- Nb₆RhGa in Pm3̄: r2SCAN meta-GGA stiffness coefficient c11 340 GPa, stiffness coefficient c12 118 GPa, stiffness coefficient c44 68.6 GPa
- Cu2MgSiTe3S in Cm: r2SCAN+rVV10 stiffness coefficient c46 -1.7 GPa